Calculated properties

| compound | space group | system | theory | remark | result |
|---|---|---|---|---|---|
| low-density amorphous InGaZnO4 (5.24 g/cm³) with one O atom replaced by F | - | averaged over sites | HSE06 + transition-state theory with r²SCAN prefactors | a learned potential made the glass; not checked against measurements; a lower hop is often missed; one hop doesn't show how mobile it is | log₁₀ of the minimum-barrier F site-to-site hop rate (per s), charge +1, at 100 °C -4.0; log₁₀ of the minimum-barrier F site-to-site hop rate (per s), charge +1, at 250 °C 0.9; log₁₀ of the minimum-barrier F site-to-site hop rate (per s), charge +1, at 400 °C 3.7 |
| amorphous 3:1:2 indium-gallium-zinc oxide | - | O atom (bonded to 3 In and 1 Zn; 3.63 Å from the defect) at interstitial H (charge +1; as a hydroxyl; nearest metals Zn at 2.5 Å, In at 2.5 Å, In at 2.8 Å, In at 2.9 Å and Ga at 2.9 Å) | HSE06 on r²SCAN geometries | such values missed their lab check; a learned potential made the glass | C_Q(¹⁷O) -1.59 MHz |
| a single Nb adatom on bare AlN(10-10) | - | - | transition-state theory on PBEsol with r²SCAN+rVV10's prefactor | the same calculation in r2SCAN+rVV10 missed its lab check on barriers; assumes that the spin changes freely along the path; functionals disagree on its spin | per-path rate constant for hopping in the direction with the second-lowest barrier at 25 °C 2.5e-36 s⁻¹; per-path rate constant for hopping in the direction with the second-lowest barrier at 100 °C 1.6e-26 s⁻¹; per-path rate constant for hopping in the direction with the second-lowest barrier at 250 °C 2.5e-15 s⁻¹; per-path rate constant for hopping in the direction with the second-lowest barrier at 400 °C 4e-09 s⁻¹ |
| iodine loss from adsorbed SiI4 (SiI4* → SiI3* + I*) on the Mo/Si-terminated (110) slab of tetragonal MoSi2 | - | - | rev-vdW-DF2 | the barrier may be too low, as DFT didn't follow the whole path | d(I–Si) at the transition state for the bond being cleaved 3.81 Å; magnitude of the imaginary vibrational wavenumber at the saddle point, slab kept rigid 31 cm-1; Bader charge on the adsorbate in the transition state (net) -0.69 e; zero-point energy correction to the forward activation energy 0.00 eV |
| 4H-SiC | - | Rh at an interstitial site, 4H polytype, charge +2, spin 1/2, about Cs symmetry, nucleus: C with 4 Si at 1.86 to 2.01 Å and 1 Rh at 2.22 Å, 2.22 Å from the atom with the most spin | HSE06 | - | A_iso(¹³C) 46.6 MHz; b(¹³C) (where A∥ = a + 2b) 6.76 MHz; site spin magnetisation (Voronoi-cell integration) 0.069 electrons; s-projected spin magnetization within the atom's PAW sphere 0.007 electrons; PAW-sphere p spin population of the atom 0.032 electrons |
| ordered In0.5Al0.5P | No. 115 | Al-site Pd | r2SCAN | - | shortest Pd–P separation, defect charge -2 2.38 Å; Pd off-site displacement, q = -2 0.01 Å |
| α-cristobalite SiO2(101) with 4.9 single silanols per nm² | - | those unreacted O-H bonds that were held in place (5 per cell) around the step O-H* + BCl3 → O-BCl2* + HCl, 1.6 nm² cell | finite-field PBEsol | not checked against measurements; the product may have lower forms; each bond is taken as a local mode | integrated molar absorption coefficient summed over their IR stretching bands (after the step, field normal to the surface) 39 km/mol |
| amorphous-phase Al3O3N | - | one triplet O2 molecule | transition-state theory on PBE0-D3(BJ) on r²SCAN+rVV10 geometries | not checked against measurements; a learned potential made the glass; the search can miss sites where the gas takes an electron or reacts; for the intact gas, which may also react with the glass; may be too low, as a cell with no path isn't counted; uncertain by an order of magnitude or more; a real film may be far more permeable; in some cells the gas reacts beyond the saddle, or the gas is partly an ion, which semilocal DFT favours, or some of the gas's spin passes to the glass, or the barrier is only a lower bound for its path, or a lower path may be missing | log10 of the permeability coefficient in mol/(m·s·Pa) at infinite dilution and 25 °C, median over 4 simulation cells -100.3; log10 of the permeability coefficient in mol/(m·s·Pa) at infinite dilution and 200 °C, median over 4 simulation cells -69.2; log10 of the permeability coefficient in mol/(m·s·Pa) at infinite dilution and 400 °C, median over 4 simulation cells -53.3 |
| the reaction SiH3CH3* → SiH2CH3* + H* on Si-terminated tetragonal WSi2(112) precovered with 8.0 Cl per nm² | - | 1.24 nm² cell | RPBE//rev-vdW-DF2 | the surface itself rearranges; the layer rearranges into a lower form than its reference; the layer has a lower arrangement that the search missed; counts from the reactant's rearranged layer; the top may be too high, as its layer is in a higher form than the reactant's; may include a further rebuilding of the surface; the reactant is unbound in this method, so this means little | E_a from the adsorbed reactant 2.64 eV |
| cleavage of the Ga–Sb bond by HBr in water for the GaCl2(H2O)-SbH2 cluster model of GaSb | - | 3 more waters included explicitly, 1 mol dm⁻³ etchant with its components already associated, metal first takes up the new ligand | ωB97M-V/SMD//B3LYP-D4 | this method missed its lab check; in ωB97M-V/SMD it lies below a neighboring minimum, so is no barrier from that side; the vibrations don't confirm a saddle; includes the metal's uptake of water; the metal may hold too few waters | TS3 free energy vs. free reactants (Ga-Sb bond rupture, 25 °C) 36.0 kJ/mol |
| outward diffusive transport of O at the mixed Al–Rh termination of RhAl(110) | - | oxygen at 1.3 atoms/nm², resurfacing from the most favorable site at most 2.15 Å deep to the most favorable surface site | BEEF-vdW on rescaled rev-vdW-DF2 geometries | not checked against measurements | overall activation energy (no ZPE) 0.11 eV |
| substitutional Co on the Si sublattice at the Σ5 (310)/[001] STGB in fluorite NiSi2 | - | most favorable segregation site, 1 solute per 0.92 nm² | r2SCAN | - | shortest Co-Si distance from the solute 2.23 Å; shortest Co-Ni distance from the solute 2.33 Å; Bader charge of solute Co -0.59 e; Hirshfeld magnetic moment on the Co solute atom 0.43 μB; Voronoi volume of the Co solute 14.0 Å3 |
| the reaction 5 MoBr4(g) + 29/3 SiH3CH3(g) → Mo5Si3(s) + 20/3 SiBr3CH3(g) + 13 H2(g) + 3 CH4(g) | - | - | r²SCAN+rVV10//rev-vdW-DF2 | this method missed its lab check, putting depositions too far uphill | ΔE_rxn (electronic) -15.88 eV; Gibbs free energy change at 200 °C for gaseous reactants and products each at 1 bar -18.76 eV; Gibbs free energy change at 300 °C for gaseous reactants and products each at 1 bar -19.31 eV; Gibbs free energy change at 400 °C for gaseous reactants and products each at 1 bar -19.88 eV |
| amorphous GaZnO_x (Ga/Zn = 5/1) | - | O atom (bonded to 2 Ga and 1 Zn; 3.65 Å from the defect) at interstitial H (charge -1; as H on metal; nearest metals Zn at 1.7 Å, Ga at 1.7 Å, Ga at 2.6 Å, Ga at 2.6 Å and Ga at 3.3 Å) | r2SCAN | not checked against measurements; a learned potential made the glass; usually not the lowest form at this charge; without the cell's charged background, about 0.2 eV higher per unit of positive charge; with the core hole its sign may differ | initial-state O 1s binding energy relative to the average for oxygen in the defect-free film -0.10 eV; O 1s binding energy shift without final-state effects, relative to the same atom in the absence of the defect -0.25 eV |
| amorphous 3:2:1 indium-gallium-zinc oxide | - | O atom (bonded to 4 In; 3.24 Å from the defect) at an O vacancy holding one H (charge -1; as H on metal; the missing O was bonded to 3 In; nearest metals In at 1.9 Å, In at 2.0 Å, In at 2.4 Å, In at 3.0 Å and Ga at 3.5 Å) | r2SCAN | not checked against measurements; a learned potential made the glass; metals trap two of the electrons, and in HSE06 such forms are almost never as stable as charge +1; without the cell's charged background, about 0.2 eV higher per unit of positive charge; with the core hole its sign may differ | initial-state O 1s binding energy relative to the average for oxygen in the defect-free film -0.08 eV; O 1s binding energy shift without final-state effects, relative to the same atom in the absence of the defect 0.13 eV |
| (CH3)3CNH2 adsorbed on the Ru(0001) surface precovered with 2.9 × 10^14 CH2CHCH2/cm² | - | surface cell area 1.02 nm² | optB88-vdW//rev-vdW-DF2 | the same calculation in rev-vdW-DF2 missed its lab check on clean surfaces | surface binding energy of the adsorbate, E_b (negative if bound) -1.05 eV; shift in adsorption energy vs. the clean surface (positive if weaker) 0.44 eV |
| reaction SiCl* → Cl* + Si* on Si-terminated NbSi2(10-12) precovered with 3.9 N per nm² | - | surface cell area 1.53 nm² | rev-vdW-DF2 | not checked against measurements; the surface itself rearranges; the layer rearranges into a lower form than its reference; the layer has a lower arrangement that the search missed; the search may have missed a lower arrangement of the layer | ΔE_r (each adsorbed species calculated separately) 0.01 eV |
| SiO2 on 4H-SiC(1-100) | - | interstitial C (charge 0; 5.7 Å into the amorphous SiO2 from the interface; nearest its centre are C at 0.0 Å, O at 1.2 Å and Si at 1.9 Å) in a stack | PBEsol on HSE06 geometries | atoms' shifts narrowly missed their lab check; one small model of the interface | O 1s ΔBE due to the defect (initial state, single atom, r = 2.9 Å from the defect centre) 0.07 eV; O 1s ΔBE due to the defect (initial state, single atom, r = 3.0 Å from the defect centre) 0.04 eV; O 1s ΔBE due to the defect (initial state, single atom, r = 3.1 Å from the defect centre) -0.03 eV; O 1s ΔBE due to the defect (initial state, single atom, r = 3.2 Å from the defect centre) -0.15 eV; Si 2p ΔBE due to the defect (initial state, single atom, r = 3.4 Å from the defect centre) -0.17 eV; O 1s ΔBE due to the defect (initial state, single atom, r = 3.4 Å from the defect centre) -0.10 eV |
| bare Co(0001) | - | surface Co atom (bonded to 9 Co, and to C and N of the adsorbate; 0.1 Å below the adsorbate-free surface's top heavy atom) beside intact adsorbed benzotriazole, coverage 1.19 per nm² | r²SCAN ΔSCF on r²SCAN+rVV10 geometries | its lab check passed, but had no case like this; its calibration, in a metal, may not carry over; about the mean of a spin-split line | binding energy of the Co 2p3/2 photoemission line (zero at the Fermi level, calibrated using one measured line) 778.22 eV |
| LiNbO3-type TaLiO3 | - | Ag at an interstitial site | HSE06 | the guest may have taken a host atom's site | shortest Ag–O separation, defect charge +4 1.99 Å; shortest Ag–O separation, defect charge +3 2.13 Å; shortest Ag–O separation, defect charge +2 2.12 Å; shortest Ag–O separation, defect charge +1 2.18 Å; shortest Ag–O separation, defect charge 0 2.19 Å |
| ferroelectric t-BaTiO3(001) (P4mm) between (001)-oriented platinum plates with no voltage across them | - | 17 cation planes thick, ending in TiO2, fcc Pt strained to fit the film, abrupt single-domain model, with Al in place of all the outermost cations at its top interface, polarized toward the top interface, reached by spontaneous reversal from the opposite polarity | LDA on r²SCAN+rVV10 geometries | not checked against measurements; carriers spilled into the film in r2SCAN+rVV10, so barriers and fields reflect a pinned band edge, not the interface; carriers spilled into the film in r2SCAN+rVV10, so barriers and fields reflect a pinned band edge, not the interface in the reference capacitor | shift of the top interface's electron barrier from the stoichiometric interface's (with the stoichiometric capacitor polarized the opposite way) -0.42 eV |
| hydroxylated (-111) surface of monoclinic HfO2 with 2.3 terminal and 2.3 bridging OH groups per nm² | - | surface Hf atom (bonded to 6 O, and to Cl of the adsorbate; 1.6 Å below the adsorbate-free surface's top heavy atom) beside intact adsorbed HfCp2Cl2, at a coverage of 0.76/nm² | HSE06 ΔSCF on r²SCAN+rVV10 geometries | its lab check passed, but had no case like this; less sure for a transition metal in a compound | Hf 4f7/2 binding energy shift relative to the substrate peak 0.17 eV |
| HfB2 | P6/mmm | Mg migration by the vacancy mechanism, on Hf's site, paired with a vacancy of Hf | PBEsol on r²SCAN geometries | the same calculation in r2SCAN missed its lab check; may not be converged with the cell's size | activation energy for diffusion with a frozen-in vacancy concentration 6.24 eV |
| Al3Sc | Pm-3m | randomly placed interstitial F atoms, 12.0 per 100 lattice sites | PBEsol | the interstitials may not be on their most stable site; not fully relaxed | D_calc 3.04 g/cm3; ΔV/V_0 vs. the defect-free crystal with equal site count (uncertainty ≥ 0.5 percentage points) 9.0 % |
| clean (111)A surface of InP with 2×2 reconstruction | - | reaction Si2H6(g) → SiH3* + SiH3* (dissociative adsorption; SiH3 goes to the In atom and SiH3 to the P atom) at two bonded surface atoms (bare In and bare P), 1.80 nm² surface cell | HSE06-D3(BJ)//r²SCAN+rVV10 | not checked against measurements | binding energy before reaction (negative if bound) -0.57 eV; reaction energy relative to the separated reactants -0.75 eV |
| the gas-phase ligand exchange Ti(N(CH3)2)3Cp + Zn(C2H5)2 → Ti(N(CH3)2)2(C2H5)Cp + Zn(N(CH3)2)(C2H5) | - | - | ωB97M-V//ωB97X-D3(BJ) | not checked against measurements | Δ_rH(298 K) 52.2 kJ/mol; reaction Gibbs energy Δ_rG at 100 °C and 1 bar 50.3 kJ/mol; reaction Gibbs energy Δ_rG at 200 °C and 1 bar 49.6 kJ/mol; reaction Gibbs energy Δ_rG at 300 °C and 1 bar 49.0 kJ/mol; reaction Gibbs energy Δ_rG at 400 °C and 1 bar 48.4 kJ/mol |
| hexagonal GaN | - | Ga-site Ca next to a N vacancy defect, charge +1, spin 1/2, about Cs symmetry, nucleus: Ca with 3 N at 2.21 to 2.25 Å, part of the defect, 3.21 Å from the atom with the most spin | PBEsol on HSE06 geometries | - | C_Q(⁴³Ca) -3.18 MHz; site spin magnetisation (Voronoi-cell integration) 0.117 electrons |
| bixbyite Dy2O3 | - | Dy-site Fe, 8a site, 6 O neighbors at an average distance of 2.28 Å, Δμ_Fe = 0 eV and Δμ_Dy = 0 eV relative to the elemental phases | r²SCAN with HSE06 band edges | the guest's 4f shell is frozen; not checked against measurements | formation energy (charge +2, Fermi level at VBM) 3.78 eV; formation energy (charge +1, Fermi level at VBM) 4.93 eV; formation energy (charge 0, Fermi level at VBM) 6.36 eV; formation energy (charge -1, Fermi level at VBM) 9.97 eV; formation energy (charge -2, Fermi level at VBM) 15.27 eV; energy of defect formation with the Fermi level at the gap centre 6.36 eV |
| hydroxyl-terminated α-Al2O3(0001) at a bridging OH coverage of 15.3 nm⁻² | - | C atom (in C4FeO4; bonded to O and Fe; C-O 1.15 Å, C-Fe 1.75 Å; one of 2 alike) of the adsorbed product of the step Fe(CO)5 → Fe(CO)4* + CO, at a coverage of 0.73/nm² | r²SCAN ΔSCF on r²SCAN+rVV10 geometries | not checked against measurements; the product may have lower forms; less sure, as electrons probably drifted into a level that the hole pulls down | core-level C 1s binding-energy shift (relative to C bonded to O and Fe in gaseous Fe(CO)5, a mean over 5 such atoms) -2.67 eV; final-state (screening) part of the C 1s shift (relative to C bonded to O and Fe in gaseous Fe(CO)5, a mean over 5 such atoms) -1.00 eV |
| bare tetragonal SrTiO3(001), SrO-ended | - | ordered monolayer of the amine C8H19N (R-NH2 → RNH2*, R = octyl), 3.3 molecules per square nanometre, with 1 in the computational cell | r²SCAN+rVV10 on rev-vdW-DF2 geometries | not checked against measurements | reaction energy per molecule relative to the uncoated surface and gas-phase molecules (negative = favorable) -1.39 eV |
| Ge–O bond cleavage in GeF3-OGe(OH)3 (a cluster model of GeO2) by HF2⁻ in aqueous solution | - | associative attack at 1 molar etchant, with 3 more water molecules included explicitly | PBE0-D3(BJ)/SMD//B3LYP-D4 | this method missed its lab check | effective activation Gibbs energy at 25 °C (maximum rise above the lowest preceding minimum, reactants and off-path minima included) 44.9 kJ/mol; log10(k_Eyring/s⁻¹) per bond at 25 °C with 1 mol/L etchant 4.9 |
| amorphous GaZnO_x (Ga/Zn = 1/2) | - | O atom (neighbours Ga at 1.85 Å (which has 4 O), Zn at 2.02 Å (4 O), Zn at 2.03 Å (4 O), Zn at 2.20 Å (4 O); 2.89 Å from the defect) at an O vacancy (charge 0; the missing O was bonded to 2 Ga and 1 Zn; nearest metals Ga at 1.5 Å, Ga at 1.6 Å, Zn at 2.0 Å, Zn at 2.7 Å and Zn at 3.6 Å), 1 eV broadening applied, energy calibrant: measured ZnO peak | r²SCAN with a full core hole | such values missed their lab check; a learned potential made the glass | oxygen K-edge photoabsorption onset (defined by σ reaching 0.25 Mb) 531.97 eV; center of mass of the O K-edge XAS spectrum between 528 and 548 eV 538.68 eV; O K-edge XANES peak energy (peak 1 of 3) 534.1 eV; hν at the 2nd of 3 O K-edge absorption maxima 537.2 eV; photon energy at the 3rd of 3 O K-edge absorption maxima 543.5 eV |